Computed values

| Formula | Symmetry | Case | Method | Remark | ¹⁷⁷Hf A-tensor eigenvalue of smallest magnitude [MHz] | ¹⁷⁷Hf principal hyperfine coupling constant (middle by magnitude) [MHz] | ¹⁷⁷Hf HFC principal value A$_{ii}$ (greatest in magnitude) [MHz] |
|---|---|---|---|---|---|---|---|
| o-hafnium(IV) oxide | Pca2$_1$ | fluorine–nitrogen defect pair (F$_\text{O}$–N$_\text{O}$), charge +1, spin 1/2, on the O site with 3 Hf at a mean 2.10 Å and the O site with 3 Hf at a mean 2.10 Å, about C1 symmetry, nucleus: Hf with 5 O at 2.03 to 2.20 Å, 1 N at 2.16 Å and 1 F at 2.34 Å, 2.16 Å from the atom with the most spin | HSE | the electron may be partly the host's own; the isotropic part lacks core polarization | -15.7 | -16.8 | -18.6 |